First-principles data

Mn at the Σ19 (116)[1-10] STGB in bcc Mo, area per solute atom of 0.61 nm² by r2SCAN (remark: only its sign was checked against measurements) -> Rice-Wang change in cleavage work per impurity atom (negative when embrittling), impurity at its minimum-energy site on either cleaved surface -0.59 eV, change in ideal work of separation per area, solute in its most stable free-surface site on either side -0.15 J/m²
indium impurity at the CSL Σ5 (310)[001] symmetric tilt boundary in fcc copper, area per solute atom of 0.81 nm² by PBEsol (remark: only its sign in r2SCAN was checked against measurements) -> Rice-Wang change in cleavage work per impurity atom (negative when embrittling), impurity at its minimum-energy site on either cleaved surface -0.25 eV